Computed values

C16H18O8Zn (space group C2) by r2SCAN+rVV10 => electron density of states mass 6.5 m_e, effective density of conduction states at 300 K 4.2e+20 per cm³, distance to the next conduction band 0.08 eV, hole mass 6.5 m_e, hole density of states mass 9.3 m_e, effective density of valence states at 300 K 7.2e+20 per cm³